Simulation summary

With transition-state theory on ωB97M-V//PBE0-D3(BJ), we obtain for the gas-phase reaction MgH2 + NH3 → MgH(NH2) + H2 (remark: not checked against measurements; the barrier from the reactants' complex may be much higher) a log10 of the pseudo-first-order rate coefficient (s⁻¹) at 200 °C under 100 Pa of the co-reactant of 2.3, a log10 of the pseudo-first-order rate coefficient (s⁻¹) at 300 °C under 100 Pa of the co-reactant of 2.6 and a log10 of the pseudo-first-order rate coefficient (s⁻¹) at 400 °C under 100 Pa of the co-reactant of 2.9.

With rev-vdW-DF2//r2SCAN+rVV10, we obtain for the etch step (*C)2SiF2 + HF(g) + H2O(g) → (*C)SiF3 + *CH + H2O(g) (HF breaking the Si-C back bond, with H2O as the proton's relay; once the site has reacted with 1 HF) on 4H-SiC(0001) slab whose top-layer Si atoms are each capped with a single H (periodic slab with a lateral area of 0.98 nm²) (remark: r2SCAN+rVV10 missed its lab check on barriers; on the hexagonally stacked one of this polytype's two terraces) an activation barrier relative to the adsorbed reactants of 2.32 eV and a transition-state energy relative to the separated reactants of 1.62 eV.

With HSE06 band edges on the r2SCAN+rVV10 line-up, we obtain for a shorted metal-ferroelectric-metal structure of Pca2_1 Hf0.5Zr0.5O2(001) with Ti-terminated TiN(111) as top and bottom electrodes (single-domain ordered-alloy slab with 10 cation planes, rock-salt-structured TiN strained to match it, abrupt contacts, P = 0 for cubic fluorite) (remark: this method missed its lab check; the film became distorted at an interface) an electron barrier height for polarization directed away from the interface of 1.27 eV, an electron barrier height for polarization directed toward the interface of 0.91 eV, a hole Schottky barrier height with polarization pointing away from the interface of 4.48 eV and an EF − EV at the interface that the polarisation points towards of 4.84 eV.

With HSE06 (relaxed in HSE06), we obtain for substitutional F on the O site in amorphous In-Ga-O (In:Ga = 1:5) (for EF at the conduction band minimum and ½F2 and ½O2 reservoirs, at the oxygen site formerly bound to gallium at 1.83 and 1.85 Å and indium at 2.13 Å) (remark: a learned potential made the glass; not checked against measurements; one site in one model) an E^f (q = +1) of 0.39 eV.

Calculations on the gas-phase reaction InMe2Br → InMeBr + Me with a collision-limit estimate on PBE0-D3(BJ) (remark: not checked against measurements) yield an upper limit of log10 k∞ (k∞ in s⁻¹) at 200 °C of -9.3, an upper limit of log10 k∞ (k∞ in s⁻¹) at 300 °C of -4.5 and an upper limit of log10 k∞ (k∞ in s⁻¹) at 400 °C of -1.1.

With B3LYP-D4/C-PCM with no outer waters, we obtain for the [Ga(C2H7NO)(H2O)4]3+ cation in aqueous media (octahedral, singlet, ligand bound by 1 alcohol OH and 1 amine N, protonated at coordinated alcohol O; ligand, in any protonation state: ethanolamine) a d(Ga–N_amine) of 2.022 angstrom, a bond length from Ga to the ligand's alcohol OH of 2.026 Å, a length of the shortest Ga–OH₂ bond of 2.001 angstrom and a longest Ga–water bond distance of 2.025 angstrom.

With rev-vdW-DF2, we obtain for the cleavage of adsorbed TaNCl3 into adsorbed TaCl3 and one N adatom on the N-terminated (10-11) face of epsilon-TaN (remark: this method puts whole depositions too far uphill) a reaction energy relative to isolated adsorbed species, without coadsorbate interactions of 0.93 eV.

With HSE06//r2SCAN+rVV10, we obtain for the reaction H(g) → H(surface) on surface formed by adsorbing H atoms on bare bixbyite In2O3(111) at an areal density of 10.1 nm⁻² (lateral cell area of 1.78 nm²) (remark: not checked against measurements; a rebuilt layer, which a real surface needn't reach; electrons probably enter the slab's conduction band, so it's sensitive to the cell and method) a mean energy change of the reaction on going from zero to this coverage of -2.60 eV.

With ωB97M-V//ωB97X-D3(BJ), we obtain for the reactant complex of the gas-phase ligand exchange Ni(CH2CHCH2)Cp + AlCl3 → Ni(CH2CHCH2)Cl + AlCpCl2 (singlet) (remark: not checked against measurements; spin-contaminated) an enthalpy relative to the separated reactants at 298 K of -88.5 kJ mol⁻¹.

Calculations on the reaction Ru(Me-amd)2(CO)2(g) + 6 AlH3(N(CH3)3)(g) → RuAl6(s) + 6 N(CH3)3(g) + 2 CH3CHNCH3(g) + CH3NCH2(g) + 2 CO(g) + 7 H2(g) + NH3(g) (Me-amd: N,N'-dimethylacetamidinate) with RPBE//rev-vdW-DF2 (remark: this method missed its lab check, putting depositions too far uphill) yield a ΔEel for the reaction of -2.33 eV, a Gibbs free energy change at 200 °C for gaseous reactants and products each at 1 bar of -10.07 eV, a Gibbs free energy change at 300 °C for gaseous reactants and products each at 1 bar of -11.60 eV and a Gibbs free energy change at 400 °C for gaseous reactants and products each at 1 bar of -13.14 eV.

Calculations on the gas-phase reaction SiMe2(NH2)2 → SiMe(NH2)2 + Me with a collision-limit estimate on PBE0-D3(BJ) (remark: not checked against measurements) yield an upper limit of log10 k∞ (k∞ in s⁻¹) at 200 °C of -22.1, an upper limit of log10 k∞ (k∞ in s⁻¹) at 300 °C of -14.9 and an upper limit of log10 k∞ (k∞ in s⁻¹) at 400 °C of -9.9.

Calculations on the gas-phase dissociative electron attachment e⁻ + AlHEt2 → AlHEt⁻ + C2H5 with ωB97M-V//ωB97X-D3(BJ) (remark: not checked against measurements) yield a minimum energy thermochemically required for the reaction at 0 K of 2.29 eV.

With transition-state theory on optB88-vdW//r2SCAN+rVV10, we obtain for the reaction O-H* + MoCl5 → O-MoCl4* + HCl at a full inhibitor layer of 2,2,6,6-tetramethyl-3,5-heptanedione (enol) (bound by Hthd + OH* → C11H19O2* + H2O; 1.4 per nm²) on OH-terminated amorphous SiO2 (4.1 OH nm⁻²) (1.45 nm² supercell, gas pressure 10 Pa) (remark: not checked against measurements; one patch of a glass that a learned potential made; the reference layer relaxed to a lower form; the slab has a lower form; with estimated vibrations) an Arrhenius activation energy at 400 °C, relative to the adsorbed state of 1.03 eV, a log10 of the first-order rate constant for reaction of the adsorbed species, in s⁻¹, at 400 °C of 3.5, a base-10 logarithm of the reverse rate coefficient in s⁻¹ at 400 °C of 10.0 and a log10 of the reactive sticking probability at 400 °C of -7.7.

Calculations on the aqueous cleavage of the Si-B bond of SiH2(OH)-BH3⁻ (a cluster model of boron-doped silicon) by HF2⁻ (3 further explicit waters, etchant at 1 mol/L, direct path with no adduct) with DLPNO-CCSD(T)/CBS//B3LYP-D4 plus ωB97M-V/SMD solvation (remark: this method missed its lab check; continuum solvation is poor at so high a charge) yield a Gibbs free energy barrier at 25 °C (largest rise from the reactants or any preceding minimum) of 122.1 kJ mol⁻¹ and a base-10 logarithm of the per-bond Eyring rate in s⁻¹ at 25 °C and an etchant concentration of 1 mol L⁻¹ of -8.6.

With transition-state theory on r2SCAN+rVV10, we obtain for the reaction Si-N + HBr → Si-Br + H-N of one molecule with one Si-N bond in hydrogenated amorphous silicon carbon nitride (SiCN:H) with 39 at.% H (model composition Si36N22C28H54) (one typical site, r(Si–N) = 1.77 Å, CN of attacked Si = 3 N + 1 C, CN of leaving N = 3 Si, θ(Si–N–Si) = 118°, 122° from the reacting bond) (remark: not checked against measurements; the glass is a bond-switching model; the highest of 2 saddles; rough, as the saddle's unstable mode wasn't resolved; no tunnelling or back reaction) a log₁₀ k_eff (effective rate per bond in s⁻¹, equilibrium with 1 bar gas, 400 °C) of 3.1 and a log₁₀ k_eff (effective rate per bond in s⁻¹, equilibrium with 1 bar gas, 900 °C) of 4.0.

With r2SCAN+rVV10, we obtain for tris(acetylacetonato)ruthenium adsorbed on a full inhibitor layer of acetic acid (bound by AcOH + NH2* → C2H3O2* + NH3; 4.3 per nm²), less one molecule per cell, on amorphous Si3N4 with 4.3 NH2 and 4.3 NH per nm² (1.16 nm² cell) (remark: one patch of a glass that a learned potential made; the slab has a lower form) a d_min(H_molecule–N_surface) of 2.36 angstrom, a h(Ru) of the precursor above the uppermost heavy atom of the unperturbed layer of 2.1 angstrom and a q_Bader of the adsorbed molecule of 0.00 e.